Calculated properties

ReSeS (space group P-1); r2SCAN+rVV10 shifted to the HSE06 gap; refractive index at long wavelengths: 3.44; electronic permittivity: 11.9; refractive index at 589 nm: 4.14; birefringence at long wavelengths: 0.853; birefringence at 589 nm: 1.569; onset of direct absorption at 1 per μm: 1.66 eV
Mg2Y3Sb3O14 (space group R-3m); r2SCAN shifted to the HSE06 gap; refractive index at long wavelengths: 1.89; electronic permittivity: 3.56; refractive index at 589 nm: 1.92; birefringence at long wavelengths: 0.014; birefringence at 589 nm: 0.015; Abbe number: 45
VMgCuO4 (space group Cmcm); r2SCAN shifted to the HSE06 gap; refractive index at long wavelengths: 2.28; electronic permittivity: 5.18; refractive index at 589 nm: 2.46; birefringence at long wavelengths: 0.518; birefringence at 589 nm: 0.745; Abbe number: 6.4
Rb2NaAlP2 (space group Ibam); r2SCAN+rVV10 shifted to the HSE06 gap; refractive index at long wavelengths: 2.40; electronic permittivity: 5.74; refractive index at 589 nm: 2.64; birefringence at long wavelengths: 0.078; birefringence at 589 nm: 0.098; onset of direct absorption at 1 per μm: 2.64 eV
BeLi2I4 (space group I-42m); r2SCAN+rVV10 shifted to the HSE06 gap; refractive index at long wavelengths: 1.89; electronic permittivity: 3.56; refractive index at 589 nm: 1.93; birefringence at long wavelengths: 0.002; birefringence at 589 nm: 0.002; Abbe number: 28
NpYCs2S4 (space group P2/m); r2SCAN+rVV10 shifted to the HSE06 gap; refractive index at long wavelengths: 2.25; electronic permittivity: 5.04; refractive index at 589 nm: 2.51; birefringence at long wavelengths: 0.191; birefringence at 589 nm: 0.437; onset of direct absorption at 1 per μm: 1.93 eV
CaFe2CmO6 (space group P-1); r2SCAN+U shifted to the HSE06 gap; refractive index at long wavelengths: 3.27; electronic permittivity: 10.7; refractive index at 589 nm: 1.70; birefringence at long wavelengths: 1.095; birefringence at 589 nm: 1.049; onset of direct absorption at 1 per μm: 1.02 eV
PbAtF (space group P4/nmm); r2SCAN+rVV10 shifted to the HSE06 gap; refractive index at long wavelengths: 2.50; electronic permittivity: 6.26; refractive index at 589 nm: 2.70; birefringence at long wavelengths: 0.304; birefringence at 589 nm: 0.399; onset of direct absorption at 1 per μm: 2.93 eV